Calculations on Cd(OH)Cl (space group P63mc) with r2SCAN+rVV10, averaged at 300 K yield a mean hole mass of 2.16 mₑ.
Calculations on InAsO4 (space group Pbcn) with r2SCAN+rVV10, averaged at 300 K yield a mean hole mass of 4.23 mₑ.
Calculations on LiZnSnSbO6 (space group #146) with r2SCAN+rVV10, averaged at 300 K yield a mean hole mass of 3.14 mₑ.
Calculations on LiPrO2 (space group #14) with r2SCAN+rVV10, without spin-orbit coupling, averaged at 300 K, over all directions yield a mean hole mass of 1.77 mₑ.
Calculations on Mg2ZnO3 (space group #12) with r2SCAN, averaged at 300 K, over all directions yield a mean hole mass of 1.74 mₑ.
Calculations on LiCuBeAl2S5 (space group #4) with r2SCAN, averaged at 300 K, over all directions yield a mean hole mass of 2.67 mₑ.
Calculations on Ga(OH)2F (space group #2) with r2SCAN, averaged at 300 K, over all directions yield a mean hole mass of 4.03 mₑ.
With r2SCAN+rVV10, averaged at 300 K, we obtain for Cd(OH)F (space group #19) a mean hole mass of 3.68 mₑ.